Calculated properties

We ran r²SCAN+rVV10 on In$_2$TeS$_5$ (space group P1) and found that its elastic modulus c$_{24}$ is 2.0 GPa, its elastic modulus c$_{25}$ is -4.9 GPa, its elastic modulus c$_{26}$ is -9.7 GPa, its elastic modulus c$_{34}$ is -9.4 GPa, its elastic modulus c$_{35}$ is -5.6 GPa and its elastic modulus c$_{36}$ is -0.1 GPa.